Computed values

Q: What does HSE06 give for near-interface V_O, a-Al2O3 on bixbyite In2O3(001) (0.0 Å into the bixbyite In2O3 from interface 1, at a site bonded to 1 Al + 2 In) (remark: one site in one model; not converged with the cell's size; this method missed its lab check)?
A: The transition level above valence band of bixbyite In2O3 (+2/0) is 2.30 eV, the transition level below conduction band of bixbyite In2O3 (+2/0) is 0.30 eV, the transition level above valence band of amorphous Al2O3 (+2/0) is 2.47 eV and the transition level below conduction band of amorphous Al2O3 (+2/0) is 2.96 eV.

Task: estimate the r2SCAN+rVV10 result for 1L-PtS2 on polar 1L α-In2Se3 ((2×2)/(√3×√3)R30° supercell, polar layer strained to match, polarization pointing toward PtS2 on its tetrahedral side) (remark: not checked against measurements).
Answer: interlayer binding energy 12.99 meV/Å², interlayer spacing between the facing atomic planes 3.380 Å, electrostatic potential step (vacuum above minus below) 1.244 V and electron transfer from the polar layer to PtS2 2.59 ×10¹² cm⁻²

Task: estimate the r2SCAN result for a Zn atom (neighbours O at 1.90, 1.98, 1.99 and 2.20 Å; nearest metal Zn at 3.06 Å; 2.6 Å from the defect) at interstitial H (charge +1; as a hydroxyl; nearest metals Zn at 2.6 Å, In at 2.6 Å, In at 2.7 Å, Zn at 2.9 Å and Zn at 3.1 Å) in low-density amorphous structure of InGaZnO4 at 5.24 grams per cubic centimetre (remark: such values missed their lab check; a learned potential made the glass).
Answer: quadrupole coupling C_Q of ⁶⁷Zn 28.5 MHz and field-gradient asymmetry η 0.06

Task: estimate the r2SCAN+rVV10 result for Al_4 cluster adsorbed on W(110) (most stable cluster geometry obtained, surface reaction not included) (remark: this method missed its lab check).
Answer: binding energy per atom against isolated adatoms (positive if bound) 0.33 eV, energy to detach one atom as an isolated adatom 0.57 eV, energy per atom relative to the bulk metal -0.87 eV, binding energy per atom against free atoms (positive if bound) 4.61 eV and energy to split into adsorbed clusters of 2 and 2 atoms 0.59 eV

Task: estimate the ωB97M-V//ωB97X-D3(BJ) result for gaseous Rh(NH3) (name: amminerhodium) (remark: not checked against measurements; unsure, as CCSD(T) disagrees; more diffuse functions might bind the anion more; the ion is at best metastable; a dipole-bound anion wouldn't show in this basis).
Answer: adiabatic electron affinity -0.01 eV

Q: What does PBE0-D3(BJ)//ωB97X-D3(BJ) give for the gas-phase dissociation SiCl3(NHMe) → SiCl2(NHMe) + Cl (remark: not checked against measurements)?
A: The bond dissociation energy at 0 K is 4.64 eV.

Task: estimate the PBEsol result for Ruddlesden-Popper Sr5Ti4O13 ((001) film at -0.5% biaxial strain, space group Ccce, the ideal Ruddlesden-Popper cell's axes a ≤ b, single domain at 0 K and fixed strain) (remark: the same calculation in r2SCAN+rVV10 missed its lab check).
Answer: lowest principal static permittivity 55.8, middle principal static permittivity 400 and highest principal static permittivity 482

Q: What does LDA give for antipolar orthorhombic (Pbca) HfO2 with La on 12.5% of the cation sites and compensating vacancies on 3.12% of the O sites (stress-free, one quasi-random Hf28La4O62 cell) (remark: not checked against measurements)?
A: The shortest edge of the pseudocubic cell is 5.012 Å, the middle edge of the pseudocubic cell is 5.094 Å and the longest edge of the pseudocubic cell is 5.225 Å.

Q: What does r2SCAN give for a Ga atom (bonded to 4 O; 3.26 Å from the defect) at interstitial H (charge +1; as a hydroxyl; nearest metals Ga at 2.5 Å, In at 2.6 Å, Zn at 2.7 Å, Ga at 2.9 Å and Ga at 3.3 Å) in amorphous multicomponent oxide with In, Ga and Zn cations in a mole ratio of 1:3:2 (remark: not checked against measurements; a learned potential made the glass; without the cell's charged background, about 0.2 eV higher per unit of positive charge; with the core hole its sign may differ)?
A: The initial-state Ga 1s binding-energy shift (relative to its element's mean in the defect-free film) is -0.15 eV and the initial-state Ga 1s binding-energy shift (relative to the same atom without the defect) is 0.10 eV.

Q: What does ωB97M-V/SMD//B3LYP-D4 with no outer waters give for the reaction [ScF2(H2O)4]⁺ + F⁻ ⇌ [ScF3(H2O)3] + H2O in aqueous solution (remark: this method missed its lab check; the method's mean absolute error on like measurements is 8.1 log units)?
A: The log10 of the binding constant at 25 °C is 18.9 and the standard Gibbs energy of reaction at 25 °C is -108.0 kJ/mol.

Task: estimate the ωB97M-V/C-PCM//B3LYP-D4 result for Si-O cleavage in Si(OH)3-OPO(OH)2 (cluster model of PSG, etchant: HF, solvent: water) (3 extra explicit H2O, [etchant] = 1 M, associative alternative to the lowest pathway found) (remark: this method missed its lab check).
Answer: Gibbs energy barrier at 25 °C (largest rise from the reactants or any minimum reached first) 45.6 kJ/mol

Q: What does optB88-vdW//r2SCAN+rVV10 give for the reaction HfCp(NMe2)3 → C11H22HfN3* + H* (by C-H scission; HfCp(NMe2)3 = (cyclopentadienyl)tris(dimethylamido)hafnium) at a full inhibitor layer of pivalic acid (bound by tBuCOOH → C5H9O2* + ½ H2; 3.8 per nm²) on clean Ru(0001) (A = 1.57 nm² per cell) (remark: not checked against measurements; a product has no bond to the surface, and might desorb)?
A: The reaction energy (from the separated reactants to the adsorbed products) is 0.03 eV.

Task: estimate the r2SCAN-D4/SMD//B3LYP-D4 result for the aqueous SiH3-NHSiH3 + H2O reaction (Si–N cleavage, cluster model of hydrogen-rich nitride or polysilazane) (associative pathway in pure water, 3 extra explicit H2O) (remark: this method missed its lab check; a structure keeps a stray imaginary mode).
Answer: Gibbs energy of the third transition state relative to the separated reactants (Si-N breaks and Si-O breaks, 25 °C) 86.5 kJ/mol

Q: What does HSE06 give for substrate-free 1L h-BN with one adsorbed S atom (remark: such values missed their lab check)?
A: The transition level above valence band (+1/0) is -0.19 eV, the transition level relative to the vacuum level (+1/0) is -6.76 eV, the transition level above valence band (0/-1) is 3.67 eV and the transition level relative to the vacuum level (0/-1) is -2.90 eV.

Q: What does HSE06 give for a Sn atom occupying a C lattice site (Sn(C)) in 3C-SiC in F-43m, cubic?
A: The emission width at 300 K (electron capture at charge +1) is 0.44 eV.

Q: What does scalar-relativistic Hartree-Fock give for an isolated pair of neutral N and Re atoms (lowest electronic state found, relative to the separate atoms) (remark: not checked against measurements; lacks spin-orbit coupling, which matters here)?
A: The interaction energy (1.4 Å apart) is 2.822 eV and the interaction energy (1.5 Å apart) is 1.048 eV.

Q: What does PBE0-D3(BJ)/SMD//B3LYP-D4 give for HF-mediated Si–N bond cleavage in the Si(NH2)2F-NHSiH3 cluster model of SiN_x in water (with 6 extra explicit water molecules and 1 M etchant, via an associative route) (remark: this method missed its lab check)?
A: The Gibbs energy of the reactant complex relative to the separated reactants (25 °C) is 10.6 kJ/mol, the Gibbs energy of the first transition state relative to the separated reactants (Si-F forms, 25 °C) is 27.4 kJ/mol, the Gibbs energy of the first intermediate relative to the separated reactants (adduct, 25 °C) is -34.9 kJ/mol, the Gibbs energy of the second transition state relative to the separated reactants (Si-O forms, 25 °C) is 18.5 kJ/mol, the Gibbs energy of the second intermediate relative to the separated reactants (adduct, 25 °C) is 3.3 kJ/mol and the Gibbs energy of the third intermediate relative to the separated reactants (adduct, 25 °C) is -15.9 kJ/mol.

Task: estimate the ωB97M-V//ωB97X-D3(BJ) result for the process e⁻ + HfCl3(NSi2H6) → HfCl3 + NSi2H6⁻ (dissociative attachment, gas phase) (remark: not checked against measurements).
Answer: thermochemical threshold energy at 0 K 2.04 eV

Q: What does rev-vdW-DF2 give for SiI3CH3* → SiI2CH3* + I* on the Si-terminated Mo3Si(110) surface?
A: The Si-I distance in the transition state (breaking bond) is 4.41 Å, the magnitude of the transition state's imaginary frequency (rigid slab) is 21 cm-1, the net Bader charge on the adsorbate in the transition state is -0.68 e and the zero-point correction to the forward barrier is -0.01 eV.

Q: What does B3LYP-D4/C-PCM give for the intermediate species in Si–O bond rupture through attack of NH2O⁻ on Si(OH)2F-OSi(OH)3 (a molecular model of SiO2) in aqueous medium (3 further explicit waters, etchant at 1 mol/L, associative path; at this point: adduct)?
A: The Si-O distance (bond to the leaving group) is 1.667 Å.

Q: What does HSE06-D3(BJ)//r2SCAN+rVV10 give for the etch step (*CH2)(*O)2SiF + HF(g) → (*CH2)(*O)SiF2 + *OH (HF breaking the Si-O back bond; CH2 in place of one of the site's O neighbours) on (101) surface of α-cristobalite SiO2 with a single-silanol density of 4.9 nm⁻² (simulation cell of 1.63 nm²) (remark: r2SCAN+rVV10 missed its lab check on barriers)?
A: The activation barrier (from the adsorbed state) is 1.72 eV, the transition-state energy (relative to the separated reactants) is 1.03 eV and the reverse barrier is 0.79 eV.

Task: estimate the PBE0-D3(BJ)//ωB97X-D3(BJ) result for the protolytic elimination of HI from TiI4 + HCl to form TiClI3 in the gas phase (remark: the same calculation in ωB97M-V missed its lab check on transition metals' reaction enthalpies).
Answer: reaction enthalpy at 298 K -6.7 kJ/mol

Task: estimate the B3LYP-D4/C-PCM result for the third intermediate in the aqueous cleavage of the Si-O bond of Si(OSiH3)(OH)2-OSiH3 (a cluster model of SiO2) by HF (4 further explicit waters, etchant at 1 mol/L, associative path; at this point: adduct).
Answer: Si-O distance (bond to the leaving group) 1.899 Å, Si-F distance (new bond) 1.689 Å and angle between the new bond and the bond to the leaving group 178 degrees

Q: What does ωB97M-V/SMD//B3LYP-D4 give for H3PO4-mediated In–N bond scission in the InN model cluster In(OH)2(H2O)-NHIn(OH)2(H2O) in water (3 additional explicit water molecules, 1 M etchant, alternative to the lowest pathway found, incoming group binds to the metal first) (remark: this method missed its lab check; the metal has fewer neighbors than in many solids, so may react far more easily than its film; the metal may hold too few waters; ωB97M-V's barriers on metals are below measured ones; forms with a further bridge, which can be much lower, were left out)?
A: The Gibbs energy barrier at 25 °C (largest rise from the reactants or any minimum reached first) is 84.7 kJ/mol.

Task: estimate the r2SCAN + Boltzmann transport with a constant mean free path result for HfBe5 in P6/mmm, hexagonal (DFT-r2SCAN optimised crystal structure) (remark: this method missed its lab check).
Answer: apparent carrier density from the size of the mean Hall coefficient at 295 K 1.15 ×10²² cm⁻³ and Hall mobility at 295 K per nm of mean free path 2.98 cm²/(V s)

Q: What does RPBE//r2SCAN+rVV10 give for the reaction BH3(g) → BH2* + H* (dissociative adsorption; BH2 goes to the Ge atom and H to the Si atom) at the two atoms of one dimer (bare Si and bare Ge) on Si(001)-(2×1):H surface, apart from the reacting sites (A = 2.36 nm² per surface cell) (remark: r2SCAN+rVV10 missed its lab check on barriers; other bonds change too)?
A: The reverse barrier is 0.27 eV.

Task: estimate the HSE06 (relaxed in HSE06) result for self-trapped holes (a peroxide at charge +2) in amorphous In-Ga-Zn oxide (In:Ga:Zn = 5:1:6) (on atoms within a few Å of an O site at the top of the valence band, originally bonded to Zn at 1.89 Å, Zn at 1.93 Å, Zn at 1.95 Å, Zn at 2.04 Å) (remark: a learned potential made the glass; not checked against measurements, and a related check on crystals missed; one site in one model).
Answer: transition level below conduction band (+2/0) 1.43 eV, transition level below conduction band (+2/+1) 0.95 eV, transition level below conduction band (+1/0) 1.91 eV, transition level above valence band (+2/0) 0.82 eV, transition level above valence band (+2/+1) 1.30 eV and transition level above valence band (+1/0) 0.34 eV

Q: What does r2SCAN give for the V_O+H complex in a-InGaO with In:Ga = 3:1 (charge: +1, H–In bonds: 1.94 Å and 2.21 Å, nearest O to H: 2.78 Å) (remark: a learned potential made the glass; this method's wavenumbers just missed their lab check)?
A: The highest harmonic wavenumber of H is 1142 cm-1 and the Bader charge of H is -0.50 e.

Task: estimate the r2SCAN+rVV10 with PBEsol's Born charges and ε∞ result for perovskite BaTiO3 with 2 La substituting for Ba and 1 Ba vacancy per 8 formula units (lowest-energy ordering found, stress-free Cm structure, pseudocubic setting with a ≤ b ≤ c, clamped single-domain response at 0 K) (remark: this method missed its lab check; functionals disagree over twofold along one direction; functionals disagree on how polar it is; the cell is polar, so this may be a frozen ferroelectric's response).
Answer: lowest principal static permittivity 69.7, middle principal static permittivity 146 and highest principal static permittivity 211

Task: estimate the PW6B95-D3(BJ)//ωB97X-D3(BJ) result for the vapor-phase conversion of HfF4 and SiH3 into HfF3 and SiH3F by an abstraction mechanism (remark: the same calculation in ωB97M-V missed its lab check on transition metals' reaction enthalpies; strong spin-orbit coupling is left out).
Answer: reaction enthalpy at 298 K 31.9 kJ/mol

Q: What does rev-vdW-DF2 give for the band of the bend of SiH bonded to three Si (8 modes per cell) on silicon (100)-(2×1) surface with one OH group and one hydrogen atom per dimer and the groups lined up on one side of the row (in-plane cell area of 1.2 nm²) (remark: not checked against measurements)?
A: The infrared intensity (per cell, field normal to the surface) is 3.8 km/mol.

Q: What does HSE06 give for a Mg atom occupying a Zr lattice site (Mg(Zr)) in ordered Hf0.5Zr0.5O2 in P21, monoclinic (ordered structure, atoms exchanged with the bulk elements) (remark: a hybrid suits this metal reservoir poorly; not checked against measurements)?
A: The formation energy with Fermi level in mid gap is 4.21 eV, the most stable charge with Fermi level in mid gap is -2 e, the formation energy with Fermi level at valence band top (charge 0) is 7.17 eV and the formation energy with Fermi level at valence band top (charge -2) is 9.96 eV.